| formula | case | method | remark | O 1s binding energy shift in the initial-state approximation, relative to the O mean in the pristine film [eV] | O 1s BE shift (initial state only, same atom, defective minus pristine) [eV] |
|---|---|---|---|---|---|
| amorphous gallium zinc oxide with an atomic Ga:Zn ratio of 1:2 | O atom (neighbours Zn at 1.87 Å (which has 4 O), Ga at 1.91 Å (3 O), Zn at 2.00 Å (4 O), Zn at 2.14 Å (5 O); 2.58 Å from the defect) at an O vacancy holding one H (charge -1; as H on metal; the missing O was bonded to 1 Ga and 3 Zn; nearest metals Zn at 1.7 Å, Ga at 1.9 Å, Zn at 1.9 Å, Zn at 2.0 Å and Zn at 3.5 Å) | r2SCAN meta-GGA | not checked against measurements; a learned potential made the glass; it may ionize in a larger cell; metals trap two of the electrons, and in HSE06 such forms are almost never as stable as charge +1; without the cell's charged background, about 0.2 eV higher per unit of positive charge; with the core hole its sign may differ | -0.32 | -0.36 |